Within HSE12s, Ni2PdIn [P4/mmm] (using the Ni2AuIn cell parameters) (remark: doubtful; without LO-TO splitting) is found to have a highest optical phonon frequency at Γ of 227 cm-1.
Ca4SeS2Te [Pmmm] was studied in HSE06, where its calculated direct gap Eg,dir equals 2.729 eV.
Within optB88-vdW, Sn5S2Se2Te [R3m] (remark: doubtful: it includes the strain energy of another functional's geometry) is found to have a formation energy of -0.48 eV atom⁻¹.
Within HSE06, MnOsAl [P4/nmm] (uniaxial strain ∥ [100]: -1%) is found to have an atomic volume of 12.4 Å3/atom.
Within r2SCAN, LaTiPt2Zn [I-4m2] (under biaxial strain of +2.25% in the (100) plane) is found to have a D(E) averaged from about 0.2 eV below to about 0.2 eV above EF of 0.924 states/eV per atom, a total energy per atom referenced to zero strain of 3.701 meV/atom and an average in-plane stress (tensile positive) of 1.696 GPa.
Within PBEsol, Sr4YSc7O16 [Pm] (8 GPa) is found to have a frequency of the lowest Γ-point optical mode (negative values denote imaginary frequencies) of 98.54 cm-1, an ε∞ (isotropic average) of 4.581 and a mean long-wavelength refractive index of 2.140.
ordered Mg0.5Cd0.5Cu [Fm-3m] was studied in TPSS, where its D(E) averaged from about 0.2 eV below to about 0.2 eV above EF equals 0.277 states/eV per atom and its mean magnitude of the group velocity on the Fermi surface equals 12.31 10⁵ m/s.
K2ScSbTe3S [Pm] (uniaxial strain ∥ [001]: -1.2%) was studied in r2SCAN, where its lattice parameter a equals 7.620 angstrom, its unit-cell edge length b equals 4.240 angstrom, its lattice constant c equals 8.225 angstrom, its mass density equals 4.297 g cm⁻³, its nearest-neighbor distance averaged over all atoms equals 2.942 angstrom and its min. Sb–1NN distance equals 2.896 angstrom.